Relaxed structures from a DFT study of interstitial Pd in Mg3CdTe4 (P-43m)

They can include metastable forms and reference structures, such as a clean host or a free molecule. Learned potentials proposed many of the starting structures, and made any amorphous part.

A periodic cell (Cd12Mg36PdTe48), relaxed in r2SCAN+rVV10 with forces of up to 0.11 eV/Å left:
97
Lattice="6.4584 12.9167 6.4584 6.4584 6.4584 -12.9167 -6.4584 12.9167 -6.4584" pbc="T T T"
Te 1.52 20.96 -17.785
Mg 0.03 16.15 -16.145
Te 1.662 17.762 -14.574
Te 4.868 20.959 -14.436
Cd 0.015 12.916 -12.927
Mg -3.22 16.139 -12.919
Mg 3.227 16.139 -12.944
Cd 0.013 19.359 -12.929
Mg 3.239 22.595 -12.911
Te 4.824 11.275 -11.284
Te 1.643 14.551 -11.289
Te -1.624 17.733 -11.289
Te 4.831 17.706 -11.285
Te 1.636 21.001 -11.283
Te 4.832 24.198 -11.283
Mg 6.451 9.671 -9.688
Mg -3.207 12.926 -9.688
Mg 3.223 12.901 -9.694
Mg -0.009 16.125 -9.692
Mg 6.459 16.116 -9.68
Mg 3.249 19.369 -9.709
Mg 6.465 22.595 -9.698
Mg 3.248 25.834 -9.687
Te 4.818 8.081 -8.087
Te 1.632 11.274 -8.088
Te 8.114 11.256 -8.112
Te 4.816 14.532 -8.091
Te -1.637 14.556 -8.075
Te 1.668 17.708 -8.124
Te 8.092 17.721 -8.094
Te 4.833 20.998 -8.105
Te 1.646 24.198 -8.1
Te 8.102 24.186 -8.102
Te 4.84 27.475 -8.099
Cd 0.108 19.436 -6.568
Mg 3.22 9.671 -6.456
Cd -0.002 12.914 -6.452
Cd 6.464 12.903 -6.465
Mg 9.685 16.125 -6.458
Cd 6.462 19.364 -6.458
Mg 3.258 22.613 -6.47
Mg 9.692 22.594 -6.457
Mg -3.21 9.682 -6.445
Mg -3.203 16.12 -6.368
Mg 3.226 16.122 -6.442
Te -1.581 17.855 -4.87
Te 1.635 8.07 -4.815
Te -1.64 11.295 -4.815
Te 4.819 11.279 -4.836
Te 8.096 14.534 -4.823
Te 1.612 14.555 -4.811
Te 4.826 17.731 -4.827
Te 11.278 17.717 -4.822
Te 1.67 21.007 -4.836
Te 8.098 20.998 -4.826
Te 4.843 24.203 -4.825
Pd -2.888 15.806 -3.566
Mg 0.026 3.231 -3.223
Mg 3.225 6.422 -3.224
Mg -0.014 9.674 -3.246
Mg 6.467 9.696 -3.247
Mg 3.227 12.923 -3.246
Mg -3.213 12.997 -3.246
Mg -0.088 16.125 -3.242
Mg 6.459 16.134 -3.234
Mg 3.223 19.345 -3.222
Mg -3.216 19.374 -3.232
Mg 9.69 19.365 -3.23
Mg 0.009 22.58 -3.25
Mg 6.463 22.593 -3.228
Te 4.831 8.088 -1.665
Te 1.665 11.241 -1.663
Te 1.609 17.71 -1.655
Te 1.661 24.169 -1.663
Te 1.664 4.789 -1.603
Te -1.624 8.075 -1.638
Te 4.825 14.54 -1.641
Te 8.096 17.727 -1.639
Te -1.625 21.009 -1.634
Te 4.82 20.996 -1.638
Cd 0.014 6.434 -0.008
Mg 3.247 9.657 -0.002
Cd 6.468 12.917 -0.006
Mg 3.227 16.144 -0.02
Cd 0.018 19.362 -0.007
Cd 6.461 19.363 -0.003
Cd 0.102 12.803 0.058
Te 1.636 8.084 1.633
Te 4.836 11.265 1.622
Te 1.654 14.542 1.634
Te 8.103 14.545 1.633
Te 4.83 17.722 1.63
Te 1.647 21 1.633
Mg 3.234 12.89 3.221
Mg 3.241 19.364 3.222
Te 4.816 14.548 4.799
Cd 6.392 12.814 6.355

A periodic cell (Cd12Mg36PdTe48, charge -1, atomic moments summing to 0.5 μB), relaxed in r2SCAN+rVV10:
97
Lattice="6.4584 12.9167 6.4584 6.4584 6.4584 -12.9167 -6.4584 12.9167 -6.4584" pbc="T T T"
Te 1.637 21 -17.703
Mg 0.013 16.15 -16.137
Mg 3.237 25.803 -16.106
Te 4.673 14.564 -14.55
Te 1.619 17.756 -14.532
Cd 0.033 12.926 -12.909
Mg -3.215 16.155 -12.895
Mg 3.188 16.159 -12.886
Cd -0.025 19.396 -12.917
Cd 6.414 19.414 -12.873
Mg 3.221 22.604 -12.921
Mg 3.347 9.791 -12.829
Te 5.013 11.459 -11.45
Te 4.811 17.741 -11.262
Te -1.627 17.762 -11.271
Te 1.648 21.007 -11.29
Te 8.096 21.02 -11.26
Te 4.827 24.189 -11.278
Te 1.636 14.55 -11.242
Te 8.103 14.566 -11.12
Mg 6.385 9.778 -9.785
Mg 3.34 12.844 -9.791
Mg 3.24 6.481 -9.686
Mg 0.032 9.701 -9.682
Mg -3.224 12.919 -9.679
Mg -0.008 16.14 -9.684
Mg 3.223 19.386 -9.678
Mg 9.693 19.367 -9.677
Mg 0.044 22.631 -9.708
Mg 6.462 22.608 -9.661
Mg 3.251 25.848 -9.682
Mg 9.656 25.806 -9.686
Mg 6.438 16.163 -9.641
Te 4.853 8.117 -8.124
Te 1.674 11.314 -8.131
Te 8.083 11.25 -8.088
Te -1.616 14.529 -8.079
Te 4.801 14.545 -8.091
Te 1.644 17.732 -8.097
Te 8.086 17.76 -8.065
Te 4.816 21.012 -8.08
Te 11.257 21.008 -8.085
Te 1.66 24.218 -8.093
Te 8.097 24.168 -8.07
Te 4.839 27.478 -8.08
Mg 3.247 9.703 -6.51
Cd 0.031 12.886 -6.469
Cd 6.458 12.913 -6.478
Mg 3.24 16.142 -6.467
Mg 9.691 16.147 -6.457
Mg -3.216 9.699 -6.446
Mg -3.211 16.098 -6.428
Cd 0.03 19.342 -6.427
Cd 6.486 19.417 -6.432
Mg 3.233 22.614 -6.448
Te 1.644 8.095 -4.946
Te -1.604 11.284 -4.822
Te 4.826 11.279 -4.826
Te 8.102 14.54 -4.83
Te 1.644 14.561 -4.84
Te -1.63 17.729 -4.808
Te 4.838 17.748 -4.829
Te 11.287 17.74 -4.819
Te 1.643 21.017 -4.808
Te 8.13 21.049 -4.827
Te 4.835 24.203 -4.819
Mg 3.181 6.42 -3.165
Mg -0.043 9.625 -3.174
Mg -3.229 12.897 -3.229
Mg 3.248 12.945 -3.247
Mg 0.012 16.13 -3.234
Mg 6.474 16.144 -3.241
Mg 3.236 19.371 -3.23
Mg -0.016 22.616 -3.235
Pd 2.383 8.848 -2.385
Te 4.82 21.023 -1.651
Te 1.655 4.67 -1.638
Te 4.949 8.109 -1.636
Te 1.627 11.407 -1.634
Te -1.646 14.563 -1.645
Te 4.843 14.564 -1.64
Te 1.639 17.731 -1.637
Te 8.112 17.729 -1.65
Te -1.623 21.005 -1.623
Te 1.635 24.197 -1.634
Cd 0.821 7.275 -0.805
Cd 0.009 0.023 0.002
Mg 3.163 9.631 0.04
Cd 6.45 12.902 0.004
Mg 3.23 16.132 -0.001
Cd 6.427 19.337 -0.039
Cd 0.006 19.371 0.006
Te 4.811 11.283 1.615
Te 8.094 14.534 1.624
Te 4.815 17.727 1.636
Te 1.636 21.007 1.63
Mg 6.444 16.108 3.224

A periodic cell (Cd12Mg36PdTe48, charge +1, atomic moments summing to 0.7 μB), relaxed in r2SCAN+rVV10:
97
Lattice="6.4584 12.9167 6.4584 6.4584 6.4584 -12.9167 -6.4584 12.9167 -6.4584" pbc="T T T"
Te 1.525 20.982 -17.762
Mg 0.045 16.137 -16.144
Te 1.679 17.754 -14.568
Te 4.833 21.012 -14.459
Cd 0.023 12.914 -12.931
Mg -3.209 16.139 -12.925
Mg 3.258 16.121 -12.945
Cd 0.025 19.358 -12.929
Mg 3.208 22.648 -12.86
Te 4.823 11.281 -11.292
Te 1.658 14.549 -11.297
Te -1.61 17.729 -11.292
Te 4.831 17.742 -11.307
Te 1.634 21.002 -11.276
Te 4.845 24.217 -11.275
Mg 0.02 9.674 -9.691
Mg 6.403 9.702 -9.661
Mg -3.195 12.913 -9.711
Mg 3.232 12.911 -9.693
Mg 9.698 12.969 -9.659
Mg 0.007 16.12 -9.713
Mg 6.465 16.151 -9.689
Mg 3.257 19.384 -9.702
Mg 0.014 22.617 -9.691
Mg 6.466 22.61 -9.684
Mg 3.249 25.843 -9.681
Te 4.824 8.069 -8.08
Te 1.66 11.262 -8.098
Te 8.11 11.273 -8.112
Te -1.604 14.525 -8.091
Te 4.833 14.545 -8.11
Te 1.679 17.691 -8.123
Te 8.104 17.736 -8.097
Te 4.836 21.005 -8.099
Te 1.654 24.196 -8.097
Te 8.112 24.191 -8.101
Te 4.851 27.476 -8.1
Cd 0.167 19.468 -6.6
Cd 0.024 6.446 -6.46
Cd 0.035 12.888 -6.461
Cd 6.463 12.929 -6.457
Mg -3.162 16.117 -6.463
Mg 9.695 16.149 -6.455
Cd 6.473 19.374 -6.464
Mg 3.26 22.613 -6.469
Mg 9.685 22.595 -6.459
Mg -3.195 9.663 -6.447
Mg 3.235 9.672 -6.448
Mg 3.269 16.127 -6.442
Te 1.655 8.071 -4.812
Te -1.6 11.266 -4.825
Te 4.838 11.278 -4.835
Te 1.646 14.543 -4.825
Te 8.112 14.546 -4.827
Te 4.848 17.737 -4.827
Te 11.308 17.738 -4.807
Te -1.6 17.814 -4.832
Te 1.67 21.002 -4.803
Te 8.107 20.997 -4.827
Te 4.855 24.19 -4.832
Pd -2.904 15.768 -3.608
Mg -3.189 12.904 -3.272
Mg 0.025 16.145 -3.263
Mg 0.033 3.217 -3.246
Mg -3.188 6.442 -3.219
Mg 3.245 6.421 -3.237
Mg 0.011 9.651 -3.224
Mg 3.259 12.921 -3.239
Mg 6.475 16.138 -3.233
Mg 3.26 19.343 -3.213
Mg 9.685 19.368 -3.227
Mg 0.008 22.602 -3.24
Te 1.672 11.258 -1.663
Te 1.691 24.169 -1.659
Te 1.67 4.78 -1.613
Te -1.592 8.061 -1.619
Te 4.822 8.081 -1.643
Te 4.84 14.549 -1.643
Te 1.633 17.719 -1.634
Te 8.108 17.726 -1.638
Te -1.602 21.024 -1.613
Te 4.844 20.998 -1.637
Cd 0.053 6.424 0.02
Mg 3.255 9.69 0.009
Cd 6.483 12.924 -0.013
Mg 3.26 16.148 -0.01
Cd 0.036 19.379 0.012
Cd 0.136 12.838 0.061
Te 1.65 8.105 1.638
Te 4.851 11.285 1.624
Te 8.123 14.542 1.627
Te 1.663 14.57 1.642
Te 4.851 17.728 1.632
Te 1.675 20.999 1.647
Mg 3.234 12.896 3.214
Te 4.814 14.566 4.79
Cd 6.373 12.803 6.305

A periodic cell (Cd12Mg36PdTe48), relaxed in r2SCAN+rVV10:
97
Lattice="6.4584 12.9167 6.4584 6.4584 6.4584 -12.9167 -6.4584 12.9167 -6.4584" pbc="T T T"
Cd 0.009 19.386 -19.358
Te 1.643 21.021 -17.72
Mg -0.003 16.178 -16.106
Mg 3.235 19.385 -16.125
Mg 3.239 25.836 -16.119
Te 4.835 14.56 -14.528
Te 1.643 17.759 -14.519
Te 4.823 21.018 -14.53
Te 4.806 27.498 -14.521
Mg 3.243 9.697 -12.911
Cd 0.004 12.924 -12.903
Cd 6.474 12.926 -12.896
Mg 3.24 16.156 -12.896
Cd 0.005 19.399 -12.897
Cd 6.476 19.393 -12.896
Mg 3.237 22.625 -12.9
Cd 6.404 25.96 -12.788
Te 4.837 11.28 -11.275
Te 1.642 14.557 -11.269
Te -1.63 17.762 -11.268
Te 4.837 17.752 -11.266
Te 1.643 21.031 -11.263
Te 4.811 24.227 -11.249
Te 8.128 27.515 -11.223
Mg 3.234 6.466 -9.66
Mg 0.006 9.69 -9.662
Mg 6.472 9.703 -9.665
Mg -3.201 12.913 -9.651
Mg 3.236 12.91 -9.687
Mg 6.466 16.149 -9.679
Mg -0.001 16.154 -9.686
Mg 3.233 19.38 -9.68
Mg 0.004 22.614 -9.664
Mg 6.482 22.623 -9.694
Mg 3.208 25.867 -9.661
Te 4.83 8.109 -8.079
Te 1.648 11.287 -8.076
Te 8.094 11.304 -8.062
Te 4.83 14.541 -8.099
Te -1.618 14.565 -8.069
Te 1.625 17.75 -8.094
Te 8.114 17.751 -8.103
Te 4.831 21.034 -8.106
Te 1.664 24.182 -8.066
Te 8.099 24.21 -8.078
Te 4.825 27.481 -8.071
Mg 3.213 16.128 -6.488
Cd 6.533 19.452 -6.508
Mg 3.235 3.255 -6.447
Cd 0.007 6.469 -6.429
Mg -3.201 9.699 -6.445
Mg 3.241 9.696 -6.435
Cd 0.015 12.922 -6.439
Cd 6.466 12.943 -6.423
Mg -3.222 16.157 -6.438
Mg 9.665 16.164 -6.416
Cd 0.021 19.385 -6.423
Mg 3.245 22.581 -6.417
Te 4.843 17.761 -4.938
Te 1.65 8.105 -4.795
Te -1.619 11.292 -4.798
Te 4.836 11.287 -4.809
Te 1.65 14.565 -4.792
Te 8.061 14.591 -4.774
Te -1.632 17.75 -4.808
Te 11.286 17.755 -4.805
Te 1.672 20.981 -4.773
Te 8.115 21.03 -4.799
Te 4.836 24.201 -4.806
Mg 0.002 3.248 -3.209
Mg -3.205 6.456 -3.204
Mg 3.242 6.473 -3.201
Mg 0.014 9.695 -3.203
Mg 3.244 12.914 -3.206
Mg -0.004 16.156 -3.205
Mg 6.387 16.187 -3.179
Mg 3.264 19.301 -3.18
Mg 0.033 22.584 -3.198
Pd 3.653 16.578 -2.756
Te 1.644 4.833 -1.617
Te 4.844 8.099 -1.607
Te 1.644 11.287 -1.61
Te 4.874 14.443 -1.564
Te 1.516 17.793 -1.561
Te 8.087 17.752 -1.62
Te 4.831 21.006 -1.62
Te 1.647 24.203 -1.609
Mg 3.248 9.694 0.017
Mg 3.251 16.17 -0.039
Cd 6.575 12.856 0.116
Te 1.663 14.577 1.631
Te 4.827 17.742 1.647
Te 1.656 8.101 1.655
Te 4.851 11.266 1.669
Te 8.135 14.577 1.684
Mg 3.248 12.936 3.222
Te 4.833 14.557 4.832

A periodic cell (Cd6Mg18PdTe24, charge +2, net moment 2 μB), relaxed in HSE06:
49
Lattice="6.4584 -6.4584 6.4584 6.4584 -6.4584 -6.4584 6.4584 12.9167 0" pbc="T T T"
Te 8.229 -4.814 -4.847
Te 8.084 1.614 -4.829
Te 11.349 4.864 -4.807
Mg 9.699 -0.042 -3.269
Mg 6.456 -3.208 -3.246
Mg 6.483 3.222 -3.199
Mg 12.889 3.177 -3.227
Mg 9.726 6.481 -3.226
Mg 9.504 -6.598 -3.088
Mg 13.091 -3.121 -3.115
Te 11.259 -4.813 -1.822
Te 8.131 -1.674 -1.677
Te 8.14 4.803 -1.666
Te 11.32 -11.223 -1.618
Te 4.857 -4.793 -1.622
Te 11.267 1.56 -1.641
Te 14.648 -1.574 -1.537
Te 4.798 1.643 -1.5
Te 14.445 4.734 -1.524
Mg 3.095 3.381 -0.154
Cd 6.569 -0.082 -0.074
Cd 6.544 6.427 -0.052
Cd 12.906 -6.429 -0.029
Mg 9.687 -3.246 -0.018
Cd 12.924 0.005 0.045
Mg 9.703 3.217 -0.04
Mg 9.645 9.693 -0.039
Mg 16.206 -3.23 0.061
Mg 16.147 3.214 0.058
Cd 12.853 6.453 0.063
Te 11.293 -8.039 1.63
Te 8.088 -4.809 1.627
Te 11.291 -1.69 1.63
Te 4.744 -1.484 1.618
Te 8.021 1.649 1.631
Pd 4.704 1.658 1.637
Te 4.858 4.652 1.612
Te 8.101 8.074 1.639
Te 14.55 1.625 1.672
Te 11.239 4.787 1.663
Mg 9.658 -6.451 3.245
Mg 6.423 -3.196 3.169
Mg 9.726 0.002 3.186
Mg 12.881 3.188 3.239
Mg 9.731 6.49 3.253
Te 8.008 -1.539 4.71
Te 14.542 4.807 4.782
Te 11.272 1.581 4.865
Cd 12.936 6.427 6.383

A periodic cell (Cd6Mg18PdTe24, charge +1, net moment 1 μB), relaxed in HSE06:
49
Lattice="6.4584 -6.4584 6.4584 6.4584 -6.4584 -6.4584 6.4584 12.9167 0" pbc="T T T"
Te 7.977 -4.843 -4.845
Te 11.304 -1.564 -4.826
Te 8.089 1.662 -4.831
Te 11.28 4.806 -4.827
Pd 9.994 -3.598 -3.61
Mg 9.696 6.462 -3.25
Mg 9.738 -6.482 -3.244
Mg 6.382 -3.204 -3.216
Mg 9.683 0.059 -3.211
Mg 12.916 3.229 -3.228
Te 8.104 -8.08 -1.67
Te 8.107 -1.651 -1.677
Te 14.553 -1.652 -1.653
Te 8.135 4.773 -1.666
Te 8.133 11.237 -1.666
Te 11.305 -4.826 -1.579
Te 4.848 1.599 -1.646
Te 11.3 1.641 -1.622
Te 11.273 8.076 -1.628
Cd 6.637 6.535 -0.12
Mg 3.247 -3.246 0.017
Mg 9.67 -3.207 0.029
Mg 16.15 -3.227 -0.017
Cd 6.483 -0.015 -0.005
Cd 12.937 -0.012 -0.021
Mg 3.299 3.192 -0.016
Mg 9.715 3.216 0.025
Mg 16.124 3.225 -0.025
Cd 12.928 6.441 -0.02
Cd 13.076 -6.588 0.067
Te 11.254 -8.072 1.596
Te 8.083 -4.83 1.618
Te 4.851 -1.642 1.624
Te 11.289 -1.621 1.62
Te 8.106 1.611 1.633
Te 14.559 1.621 1.615
Te 11.309 4.818 1.633
Te 8.115 8.091 1.665
Mg 9.676 -6.442 3.213
Mg 6.457 -3.258 3.219
Mg 12.886 -3.222 3.218
Mg 9.708 -0.01 3.227
Mg 6.49 3.206 3.209
Mg 12.924 3.198 3.208
Mg 9.708 6.428 3.226
Te 8.14 -1.695 4.803
Te 11.291 1.613 4.837
Te 11.28 8.088 4.82
Cd 12.845 6.318 6.328

A periodic cell (Cd6Mg18PdTe24), relaxed in HSE06:
49
Lattice="6.4584 -6.4584 6.4584 6.4584 -6.4584 -6.4584 6.4584 12.9167 0" pbc="T T T"
Te 7.982 -4.877 -4.879
Te 8.089 1.63 -4.817
Te 11.281 4.793 -4.84
Pd 10.024 -3.559 -3.557
Mg 9.713 -6.37 -3.257
Mg 12.827 -3.257 -3.252
Mg 9.716 6.462 -3.255
Mg 6.463 -3.248 -3.229
Mg 9.709 0.004 -3.236
Mg 12.928 3.227 -3.226
Te 8.13 -8.076 -1.678
Te 1.678 -1.676 -1.676
Te 14.536 -1.68 -1.671
Te 8.119 -1.65 -1.658
Te 8.138 4.786 -1.679
Te 4.832 1.629 -1.619
Te 11.295 1.633 -1.627
Te 11.289 8.082 -1.625
Te 11.333 -4.881 -1.52
Cd 6.579 6.518 -0.123
Mg 9.689 -9.683 -0.021
Cd 6.49 -6.481 -0.028
Mg 3.263 -3.227 0.02
Mg 9.698 -3.236 -0.002
Mg 16.128 -3.248 -0.014
Cd 6.476 -0.008 -0.002
Cd 12.938 -0.029 -0.031
Mg 9.696 3.208 0.017
Cd 13.029 -6.593 0.05
Mg 3.275 3.189 0.094
Te 11.273 -8.107 1.644
Te 8.086 -4.825 1.625
Te 4.836 -1.616 1.647
Te 11.283 -1.622 1.625
Te 8.082 1.634 1.646
Te 14.566 1.614 1.602
Te 11.301 4.821 1.619
Te 4.881 4.939 1.58
Te 8.111 8.095 1.635
Mg 9.7 -6.432 3.219
Mg 6.463 -3.232 3.226
Mg 12.891 -3.237 3.217
Mg 9.682 -0.005 3.225
Mg 12.93 3.209 3.191
Mg 9.679 6.423 3.217
Te 8.158 -1.702 4.826
Te 11.285 1.641 4.802
Te 11.268 8.082 4.797
Cd 12.86 6.344 6.333

A periodic cell (Cd6Mg18PdTe24, charge -1, net moment 1 μB), relaxed in HSE06 with forces of up to 0.11 eV/Å left:
49
Lattice="6.4584 -6.4584 6.4584 6.4584 -6.4584 -6.4584 6.4584 12.9167 0" pbc="T T T"
Te 11.463 4.953 -4.981
Te 8.145 1.632 -4.815
Te 8.096 -4.863 -4.637
Mg 12.817 3.262 -3.308
Mg 9.789 6.336 -3.318
Mg 9.702 -0.041 -3.236
Mg 6.5 3.224 -3.239
Mg 9.678 -6.551 -3.15
Mg 6.417 -3.269 -3.149
Te 8.127 4.819 -1.653
Te 11.301 -4.885 -1.619
Te 14.531 -1.737 -1.603
Te 8.087 -1.638 -1.627
Te 4.936 1.607 -1.631
Te 11.287 1.6 -1.644
Te 17.572 1.59 -1.63
Te 14.515 4.719 -1.607
Te 11.232 8.026 -1.602
Te 8.096 11.08 -1.626
Mg 9.687 -3.265 -0.037
Cd 12.922 -0.046 -0.014
Mg 3.144 3.131 0.043
Mg 9.674 3.184 -0.028
Cd 12.854 6.35 -0.033
Cd 6.451 6.41 -0.013
Cd 12.895 -6.464 0.1
Mg 16.251 -3.175 0.095
Cd 6.452 -0.079 0.067
Mg 16.104 3.179 0.068
Mg 9.661 9.587 0.07
Te 8.077 -4.883 1.518
Te 11.268 -1.673 1.632
Te 8.089 1.614 1.628
Te 4.811 4.766 1.614
Te 11.266 -8.132 1.678
Te 4.805 -1.699 1.667
Te 14.533 1.544 1.669
Te 11.249 4.753 1.659
Te 8.035 8.017 1.679
Mg 9.692 -0.009 3.223
Mg 12.886 3.135 3.235
Mg 6.437 3.181 3.226
Mg 9.62 6.368 3.248
Mg 9.625 -6.54 3.306
Mg 6.399 -3.339 3.287
Pd 8.828 -4.109 4.073
Te 8.062 -1.556 4.825
Te 11.252 1.593 4.854
Cd 7.272 -5.68 5.657

A periodic cell (Cd6Mg18PdTe24, charge -2), relaxed in HSE06:
49
Lattice="6.4584 -6.4584 6.4584 6.4584 -6.4584 -6.4584 6.4584 12.9167 0" pbc="T T T"
Te 11.443 4.933 -4.963
Te 8.162 1.643 -4.832
Te 8.06 -4.894 -4.535
Mg 9.711 -0.035 -3.263
Mg 12.823 3.251 -3.308
Mg 9.789 6.356 -3.316
Mg 6.538 3.234 -3.245
Mg 9.694 -6.561 -3.127
Mg 6.413 -3.239 -3.124
Te 11.34 -4.888 -1.628
Te 14.515 -1.755 -1.625
Te 8.09 -1.585 -1.635
Te 17.49 1.548 -1.586
Te 5.005 1.638 -1.649
Te 11.291 1.594 -1.647
Te 14.516 4.696 -1.606
Te 8.141 4.841 -1.647
Te 11.217 8.039 -1.598
Te 8.087 11.004 -1.588
Mg 9.695 -3.253 -0.11
Cd 12.903 6.4 -0.064
Cd 12.915 -0.068 -0.016
Mg 3.038 3.022 0.013
Mg 9.702 3.211 -0.029
Cd 6.409 6.387 -0.014
Cd 12.905 -6.485 0.108
Mg 16.252 -3.174 0.072
Cd 6.425 -0.065 0.079
Mg 16.102 3.187 0.092
Mg 9.675 9.584 0.105
Te 8.113 -4.836 1.447
Te 11.266 -1.683 1.625
Te 8.107 1.638 1.605
Te 4.755 4.723 1.577
Te 11.281 4.783 1.649
Te 11.232 -8.093 1.716
Te 4.848 -1.736 1.718
Te 14.516 1.53 1.662
Te 8.011 7.992 1.667
Mg 9.687 0.007 3.205
Mg 12.901 3.136 3.235
Mg 6.424 3.18 3.189
Mg 9.604 6.367 3.242
Mg 9.539 -6.499 3.391
Mg 6.436 -3.438 3.393
Pd 8.851 -4.1 4.057
Te 8.076 -1.495 4.807
Te 11.253 1.596 4.834
Cd 7.347 -5.61 5.587

A periodic cell (Cd6Mg18PdTe24, charge +4), relaxed in HSE06:
49
Lattice="6.4584 -6.4584 6.4584 6.4584 -6.4584 -6.4584 6.4584 12.9167 0" pbc="T T T"
Te 8.133 1.623 -4.783
Te 11.294 4.849 -4.708
Te 7.999 -4.42 -4.478
Te 11.429 -2.009 -4.525
Mg 5.739 -3.198 -3.268
Mg 9.653 -6.474 -3.218
Mg 9.71 -0.007 -3.207
Mg 12.921 3.22 -3.2
Mg 9.552 6.418 -3.228
Pd 9.671 -3.108 -3.002
Te 11.477 -4.594 -1.938
Te 7.805 -1.795 -1.839
Te 8.054 -8.037 -1.668
Te 4.751 1.623 -1.659
Te 11.323 1.563 -1.675
Te 11.329 -11.158 -1.614
Te 8.06 4.691 -1.624
Te 8.108 11.264 -1.628
Te 14.772 -1.56 -1.526
Te 11.069 8.001 -1.537
Cd 6.847 6.775 -0.317
Mg 9.833 3.237 -0.068
Mg 16.009 3.21 -0.062
Mg 9.679 -3.23 0.003
Cd 12.956 -0.007 -0.026
Mg 3.222 3.24 -0.047
Cd 12.874 6.448 -0.023
Mg 16.243 -3.232 0.099
Mg 9.605 9.677 0.088
Cd 6.196 0.261 0.249
Cd 13.196 -6.73 0.269
Te 11.024 -7.907 1.474
Te 8.023 -4.759 1.538
Te 11.346 -1.71 1.537
Te 8.359 1.446 1.47
Te 14.523 1.626 1.628
Te 11.307 4.82 1.634
Te 4.782 -1.626 1.664
Te 8.1 8.061 1.749
Mg 9.506 -6.358 3.211
Mg 12.869 -3.271 3.211
Mg 6.498 -3.189 3.203
Mg 9.877 -0.098 3.208
Mg 7.194 3.186 3.192
Mg 12.915 3.221 3.203
Mg 9.827 6.489 3.244
Te 8.15 -1.608 4.787
Te 11.279 1.637 4.843
Cd 12.543 6.121 6.132

A periodic cell (Cd6Mg18PdTe24, charge +3, net moment 3 μB), relaxed in HSE06:
49
Lattice="6.4584 -6.4584 6.4584 6.4584 -6.4584 -6.4584 6.4584 12.9167 0" pbc="T T T"
Te 8.135 -4.753 -4.791
Te 11.234 -1.696 -4.791
Te 11.274 4.829 -4.752
Mg 9.673 -6.609 -3.236
Mg 6.257 -3.237 -3.237
Pd 9.688 -3.23 -3.225
Mg 9.7 0.16 -3.238
Mg 12.917 3.228 -3.205
Mg 9.641 6.465 -3.213
Te 11.255 -4.777 -1.712
Te 8.122 -1.677 -1.718
Te 4.838 1.603 -1.698
Te 11.282 -11.226 -1.613
Te 1.661 -1.649 -1.614
Te 14.592 -1.603 -1.613
Te 11.313 1.635 -1.616
Te 8.1 4.765 -1.619
Te 14.525 4.822 -1.618
Te 11.247 8.059 -1.61
Mg 3.229 3.232 -0.176
Cd 6.693 6.662 -0.188
Mg 16.177 -3.182 0.011
Cd 12.951 0.014 0.002
Mg 16.073 3.202 0.004
Mg 9.763 3.255 0.003
Cd 12.888 6.436 0.004
Mg 9.66 9.639 0.009
Mg 9.687 -3.228 0.122
Cd 13.101 -6.646 0.193
Cd 6.272 0.19 0.201
Te 11.197 -8.066 1.602
Te 8.065 -4.839 1.614
Te 14.536 -4.76 1.612
Te 4.832 -1.695 1.616
Te 11.308 -1.617 1.615
Te 8.177 1.615 1.605
Te 14.533 1.63 1.663
Te 11.301 4.826 1.665
Te 8.105 8.088 1.707
Mg 9.622 -6.449 3.22
Mg 6.472 -3.263 3.218
Mg 12.899 -3.194 3.219
Mg 9.753 -0.004 3.221
Mg 6.654 3.243 3.221
Mg 12.915 3.225 3.239
Mg 9.74 6.455 3.248
Te 8.078 -1.601 4.756
Te 11.261 1.643 4.853
Cd 12.692 6.245 6.267

A periodic cell (Cd6Mg18PdTe24, charge +2), relaxed in HSE06:
49
Lattice="6.4584 -6.4584 6.4584 6.4584 -6.4584 -6.4584 6.4584 12.9167 0" pbc="T T T"
Te 7.749 -4.723 -4.81
Te 8.092 1.509 -4.8
Te 11.24 4.84 -4.786
Mg 9.735 -0.18 -3.276
Mg 9.255 -6.385 -3.213
Mg 6.167 -3.092 -3.22
Mg 12.861 3.203 -3.235
Mg 9.693 6.509 -3.19
Mg 6.544 3.13 -3.11
Te 11.285 -4.815 -2.006
Te 11.205 -11.094 -1.691
Te 8.066 -1.716 -1.702
Te 11.338 1.453 -1.698
Te 14.707 -1.628 -1.556
Te 8.215 4.733 -1.625
Te 14.378 4.845 -1.567
Te 4.718 -4.715 -1.523
Te 4.805 1.648 -1.262
Cd 12.878 -6.442 -0.074
Mg 9.718 -3.237 -0.093
Cd 19.145 0.055 -0.067
Mg 9.919 3.199 -0.066
Mg 3.097 -3.071 0.009
Cd 12.99 -0.056 0.041
Cd 6.842 0.021 0.039
Mg 2.888 3.263 0.028
Mg 16.053 3.314 0.033
Cd 6.629 6.366 -0.028
Cd 6.401 -6.345 0.083
Mg 16.188 -3.313 0.087
Te 11.118 -7.862 1.62
Te 8.065 -4.663 1.65
Te 11.408 -1.826 1.618
Te 4.713 -1.21 1.622
Pd 4.823 1.634 1.608
Te 4.926 4.449 1.606
Te 8.438 1.596 1.663
Te 14.54 1.647 1.667
Te 11.311 4.843 1.675
Te 8.094 8.109 1.653
Mg 6.369 -3.034 3.175
Mg 9.934 -0.125 3.247
Mg 6.855 3.204 3.246
Mg 9.724 6.502 3.231
Mg 12.891 3.203 3.273
Mg 9.552 -6.324 3.35
Te 8.067 -1.54 4.747
Te 14.419 4.924 4.844
Te 11.356 1.537 4.933
